Simulation summary

When rhombohedral Fe3Li3NiO8 (R-3m, no. 166) is calculated with r2SCAN+U, the average volume per atom is 9.5 Å3/atom.
We ran r2SCAN on tetragonal MgSnTi2 (P4/mmm, no. 123) and found that its resistivity–mean free path product along the worst axis is 31.0 ×10⁻¹⁶ Ω m².